Computed values

Calculations on PdNiGe2 [#31] with PBE yield a volume per atom of 15.2 Å³/atom. With LDA+U, we obtain for Y2AsPO8 [#122] a calculated minimum direct energy gap of 4.518 eV. Calculations on Al4PAs3 [#8] (biaxially strained by -2.25% in the (001) plane, cell otherwise fixed) with PBE0@PBE yield a calculated electronic band gap of 2.89 eV. Calculations on TiGe2O6 [#5] with PBE (remark: doubtful: it includes the strain energy of another functional's geometry) yield a ΔH_f of -2.03 eV per atom. With MACE-MPA-0 (machine-learned potential), we obtain for Ni4SiGe3 [Pm] a volume per atom of 13.3 Å³/atom. Calculations on Sr [#194] with PBEsol yield an electronic density of states near the Fermi level (within about 0.2 eV) of 1.281 states/eV per atom and an average v_F of 2.353 10⁵ m/s. With HSE06@PBE, we obtain for ZrBr4 [#13] a calculated electronic band gap of 4.15 eV. With PBE, we obtain for Zn6SeTe5 [#156] (uniaxial strain ∥ [1-100]: +1%) a calculated minimum direct energy gap of 0.739 eV.